DFT results

compound; system; method; remark; result
Sb-doped 4H-SiC (P6₃mc, 1.0×10²¹ cm⁻³, 2.08% of C sites substituted); periodic array of neutral dopants, site beside 4 Si (hexagonal), at the undoped r2SCAN lattice, site symmetry 3m, no spin-orbit coupling; HSE06 on r2SCAN geometries; "not checked against measurements; another form is close in energy, and other methods may prefer it"; "E_V(doped) − E_V(undoped) with the host cores aligned 0.251 eV; spectral weight retained by the valence band edge 63 %; percentage contribution of antimony to the valence band maximum (VBM) 22 %; conduction-band shift ΔE_c relative to the undoped crystal, aligned at the host cores -0.131 eV; CBM spectral weight 97 %; Sb character of the CBM 3.5 %"
GaN (hexagonal, P63mc) with 6.25% Si occupancy on the Ga site (2.7×10²¹ cm⁻³); periodic array of neutral dopants, at the undoped r2SCAN lattice, no spin-orbit coupling; LAK on r2SCAN geometries; not checked against measurements; "E_V(doped) − E_V(undoped) with the host cores aligned -0.073 eV; spectral weight retained by the valence band edge 83 %; percentage contribution of silicon to the valence band maximum (VBM) 0.2 %; conduction-band shift ΔE_c relative to the undoped crystal, aligned at the host cores -0.175 eV; CBM spectral weight 97 %; Si character of the CBM 2.9 %"
Si3Ge (P-4m2) with P on 4.17% of the Si sites (1.5×10²¹ cm⁻³); ordered alloy, periodic array of neutral dopants, site beside 4 Si, at the undoped r2SCAN lattice, site symmetry -42m, no spin-orbit coupling; TASK on r2SCAN geometries; "not checked against measurements; another form is close in energy, and other methods may prefer it"; "E_V(doped) − E_V(undoped) with the host cores aligned -0.113 eV; spectral weight retained by the valence band edge 98 %; percentage contribution of phosphorus to the valence band maximum (VBM) 2.6 %; conduction-band shift ΔE_c relative to the undoped crystal, aligned at the host cores -0.078 eV; CBM spectral weight 100 %; P character of the CBM 2.2 %"
arsenic-doped germanium (Fd-3m) with a substitutional dopant concentration of 2.0×10²⁰ cm⁻³ (0.463 at.%); periodic array of neutral dopants, at the undoped r2SCAN lattice, no spin-orbit coupling, conduction band edge taken at L; LAK on r2SCAN geometries; not checked against measurements; "E_V(doped) − E_V(undoped) with the host cores aligned -0.019 eV; spectral weight retained by the valence band edge 100 %; percentage contribution of arsenic to the valence band maximum (VBM) 0.3 %; conduction-band shift ΔE_c relative to the undoped crystal, aligned at the host cores -0.039 eV; CBM spectral weight 97 %; As character of the CBM 1.2 %"
ZnO (hexagonal, P63mc) with 2.78% H occupancy on the O site (1.2×10²¹ cm⁻³); periodic array of neutral dopants, at the undoped r2SCAN lattice, site symmetry 3m, no spin-orbit coupling; TASK on r2SCAN geometries; "not checked against measurements; another form is close in energy, and other methods may prefer it"; "E_V(doped) − E_V(undoped) with the host cores aligned -0.029 eV; spectral weight retained by the valence band edge 88 %; percentage contribution of hydrogen to the valence band maximum (VBM) 0.0 %; conduction-band shift ΔE_c relative to the undoped crystal, aligned at the host cores 0.121 eV; CBM spectral weight 96 %; H character of the CBM 2.2 %"
Ge-doped InGaZnO4 (R3m, 6.25% of Ga sites, 7.7×10²⁰ cm⁻³); crystal with Ga and Zn in separate layers, periodic array of neutral dopants, at the undoped r2SCAN lattice, no spin-orbit coupling; r²SCAN; not checked against measurements; "E_V(doped) − E_V(undoped) with the host cores aligned -0.030 eV; spectral weight retained by the valence band edge 97 %; percentage contribution of germanium to the valence band maximum (VBM) 0.0 %; conduction-band shift ΔE_c relative to the undoped crystal, aligned at the host cores -0.085 eV; CBM spectral weight 99 %; Ge character of the CBM 2.0 %"
ZnO (space group P63mc) with 1.39% Al occupancy of the Zn sites (5.9×10²⁰ Al atoms per cm³); periodic array of neutral dopants, at the undoped r2SCAN lattice, no spin-orbit coupling; r²SCAN; not checked against measurements; "E_V(doped) − E_V(undoped) with the host cores aligned -0.028 eV; spectral weight retained by the valence band edge 96 %; percentage contribution of aluminum to the valence band maximum (VBM) 0.0 %; conduction-band shift ΔE_c relative to the undoped crystal, aligned at the host cores -0.027 eV; CBM spectral weight 100 %; Al character of the CBM 0.5 %"
heavily aluminum-doped Si3Ge (P-4m2) with 4.17% silicon-site substitution (1.5×10²¹ cm⁻³); ordered alloy, periodic array of neutral dopants, site beside 2 Si and 2 Ge, at the undoped r2SCAN lattice, site symmetry mm2, no spin-orbit coupling; TASK on r2SCAN geometries; "not checked against measurements; another form is close in energy, and other methods may prefer it"; "E_V(doped) − E_V(undoped) with the host cores aligned 0.194 eV; spectral weight retained by the valence band edge 94 %; percentage contribution of aluminum to the valence band maximum (VBM) 3.6 %; conduction-band shift ΔE_c relative to the undoped crystal, aligned at the host cores 0.102 eV; CBM spectral weight 98 %; Al character of the CBM 2.0 %"
P42/mnm phase of SnO2 in which chlorine substitutes for 1.56% of the oxygen atoms (8.6×10²⁰ dopants per cm³); periodic array of neutral dopants, at the undoped r2SCAN lattice, site symmetry mm2, no spin-orbit coupling; LAK on r2SCAN geometries; "not checked against measurements; another form is close in energy, and other methods may prefer it"; "E_V(doped) − E_V(undoped) with the host cores aligned -0.021 eV; spectral weight retained by the valence band edge 96 %; percentage contribution of chlorine to the valence band maximum (VBM) 0.5 %; conduction-band shift ΔE_c relative to the undoped crystal, aligned at the host cores -0.015 eV; CBM spectral weight 99 %; Cl character of the CBM 0.7 %"
β-Ga2O3 (C2/m) with substitutional W_Ga at a concentration of 3.2×10²¹ cm⁻³ (8.33% of Ga sites); periodic array of neutral dopants, site beside 6 O, at the undoped r2SCAN lattice, site symmetry m, no spin-orbit coupling; HSE06 on r2SCAN geometries; not checked against measurements; "E_V(doped) − E_V(undoped) with the host cores aligned -0.082 eV; spectral weight retained by the valence band edge 96 %; percentage contribution of tungsten to the valence band maximum (VBM) 0.2 %; valence band edge spin splitting (minority minus majority) 0.059 eV; conduction-band shift ΔE_c relative to the undoped crystal, aligned at the host cores 0.222 eV; CBM spectral weight 89 %"
SiGe:B (F-43m, N_B = 7.3×10²⁰ cm⁻³, 3.12% of Ge sites); ordered alloy, periodic array of neutral dopants, at the undoped r2SCAN lattice, no spin-orbit coupling; r²SCAN; not checked against measurements; "E_V(doped) − E_V(undoped) with the host cores aligned 0.059 eV; spectral weight retained by the valence band edge 99 %; percentage contribution of boron to the valence band maximum (VBM) 1.6 %; conduction-band shift ΔE_c relative to the undoped crystal, aligned at the host cores 0.042 eV; CBM spectral weight 99 %; B character of the CBM 0.4 %"
Al-doped InGaZnO4 (R3m, 6.25% of In sites, 7.7×10²⁰ cm⁻³); crystal with Ga and Zn in separate layers, periodic array of neutral dopants, at the undoped r2SCAN lattice, no spin-orbit coupling; LAK on r2SCAN geometries; not checked against measurements; "E_V(doped) − E_V(undoped) with the host cores aligned 0.005 eV; spectral weight retained by the valence band edge 98 %; percentage contribution of aluminum to the valence band maximum (VBM) 0.0 %; conduction-band shift ΔE_c relative to the undoped crystal, aligned at the host cores 0.006 eV; CBM spectral weight 100 %; Al character of the CBM 0.6 %"